When Ta substituting for Hf in TlCuHfS3 in Cmcm (1 in 6) is calculated with AM05, the calculated widest gap near the Fermi level is 0.537 eV and the calculated gap between filled and empty levels is 0.000 eV.

We ran r²SCAN0 on lanthanum yttriate in #191 and found that its calculated widest gap near the Fermi level is 4.168 eV and its calculated gap between filled and empty levels is 4.168 eV.

When As on the Se site (site 2 of 3) in ordered Mg0.125Cd0.875Se0.75Te0.25 in #5 (sublattice concentration 1/18) is calculated with HSE, the calculated widest gap near the Fermi level is 1.430 eV and the calculated gap between filled and empty levels is 0.000 eV.

We ran HSE on Cu2 O1 Sc6 in #14 and found that its calculated widest gap near the Fermi level is 0.245 eV and its calculated gap between filled and empty levels is 0.245 eV.

We ran DD-PBE0 on a neutral Sn antisite on the Al site in Al2 O4 Sn1 in #40 (42-atom supercell) and found that its calculated widest gap near the Fermi level is 2.662 eV, its calculated gap between filled and empty levels is 2.662 eV, its net spin moment of the cell is 1 μB and its largest spin moment on one atom is 0.174 μB.

When Cu2InBSe4 in I-4 is calculated with GGA-PBEsol, the calculated widest gap near the Fermi level is 0.570 eV and the calculated gap between filled and empty levels is 0.570 eV.

When a neutral Ga antisite on the Al site (site 1 of 3) in ordered In0.5Ga0.125Al0.375N in #8 (32-atom supercell) is calculated with HISS, the calculated widest gap near the Fermi level is 2.653 eV and the calculated gap between filled and empty levels is 2.653 eV.

When Nb on the Ba site in cubic perovskite barium tin oxide (sublattice concentration 1/8) is calculated with HSE, the calculated widest gap near the Fermi level is 2.279 eV and the calculated gap between filled and empty levels is 0.000 eV. In experiments on undoped BaSnO3 (perovskite, Pm-3m), the band gap is 3.1 eV.